Computed values

Formula, Theory, Remark, Thermochemical threshold Eth(0 K) [eV]
gas-phase dissociative electron attachment e⁻ + IrCp(C2H4)2 → Ir(C2H4)2 + Cp⁻, ωB97M-V//ωB97X-D3(BJ), not checked against measurements, 1.94
gas-phase dissociative electron attachment e⁻ + ZrCl2(NEtMe) → ZrCl2 + NEtMe⁻, r²SCAN-D4//ωB97X-D3(BJ), not checked against measurements, 3.44
polar dissociation of an isolated SbClBr2 molecule to SbClBr⁺ and Br⁻ by electron impact, ωB97M-V//ωB97X-D3(BJ), not checked against measurements, 7.67
O⁺ + Zn + 2e⁻ channel in the electron ionization of gas-phase ZnO, CCSD(T)//ωB97X-D3(BJ), not checked against measurements; the neutral has a lower form, 14.56